Simulation summary

DFT (r2SCAN) predicts that YRu2IrC (space group P4/mmm) has an Y 4d PDOS at E_F (states/eV/Y atom) of 0.047, a Ru 4d PDOS at E_F (states/eV/Ru atom) of 0.57, an Ir 5d PDOS at E_F (states/eV/Ir atom) of 0.32 and a C 2p PDOS at E_F (states/eV/C atom) of 0.021.
r2SCAN+rVV10 predicts that Sn5SbTe4 (space group I4/m) has a Sn 5s PDOS at E_F (states/eV/Sn atom) of 0.15, a Sn 5p PDOS at E_F (states/eV/Sn atom) of 0.16, a Sb 5s PDOS at E_F (states/eV/Sb atom) of 0.034, a Sb 5p PDOS at E_F (states/eV/Sb atom) of 0.67, a Te 5s PDOS at E_F (states/eV/Te atom) of 0.017 and a Te 5p PDOS at E_F (states/eV/Te atom) of 0.29.
DFT (r2SCAN) gives Pd3Pt4Zn (space group C2/m) a Pd 4d PDOS at E_F (states/eV/Pd atom) of 1.38, a Pt 5d PDOS at E_F (states/eV/Pt atom) of 1.17 and a Zn 3d PDOS at E_F (states/eV/Zn atom) of 0.007.
DFT (r2SCAN) predicts that Ca12Cu5In (space group Immm) has a Ca 3d PDOS at E_F (states/eV/Ca atom) of 0.58, a Cu 3d PDOS at E_F (states/eV/Cu atom) of 0.044, an In 5s PDOS at E_F (states/eV/In atom) of 0.004 and an In 5p PDOS at E_F (states/eV/In atom) of 1.04.
DFT (r2SCAN) predicts that CaRh2Sn4 (space group Pnma) has a Ca 3d PDOS at E_F (states/eV/Ca atom) of 0.20, a Rh 4d PDOS at E_F (states/eV/Rh atom) of 0.30, a Sn 5s PDOS at E_F (states/eV/Sn atom) of 0.040 and a Sn 5p PDOS at E_F (states/eV/Sn atom) of 0.24.
DFT (r2SCAN) gives La3Au2Zn2Si4 (space group Immm) a La 5d PDOS at E_F (states/eV/La atom) of 0.80, a La 4f PDOS at E_F (states/eV/La atom) of 0.072, an Au 5d PDOS at E_F (states/eV/Au atom) of 0.090, a Zn 3d PDOS at E_F (states/eV/Zn atom) of 0.014 and a Si 3p PDOS at E_F (states/eV/Si atom) of 0.21.
DFT (r2SCAN) predicts that V3Cr3B4 (space group Amm2) has a V 3d PDOS at E_F (states/eV/V atom) of 0.68, a Cr 3d PDOS at E_F (states/eV/Cr atom) of 0.61 and a B 2p PDOS at E_F (states/eV/B atom) of 0.051.
DFT (r2SCAN) gives La4Zn (space group I4/mmm) a La 5d PDOS at E_F (states/eV/La atom) of 0.85, a La 4f PDOS at E_F (states/eV/La atom) of 0.098 and a Zn 3d PDOS at E_F (states/eV/Zn atom) of 0.014.